Computed values

Within GGA-PBEsol, monoclinic intermetallic Ir₂AuZn₃ (#10) (remark: doubtful: it relaxed to a cell whose proportions differ from the given one's by over 8%) is found to have a θD^el of 310.1 K.
Within GGA-PBEsol, tetragonal ordered Ba₀.₂₅Ca₀.₇₅Se (#123) is found to have a θD^el of 285.1 K.
Within GGA-PBEsol, orthorhombic intermetallic CaLa₃Pt₂ (#26) is found to have a θD^el of 153.2 K.
Within GGA-PBEsol, orthorhombic intermetallic NbCuSn (#62) is found to have a θD^el of 337.3 K.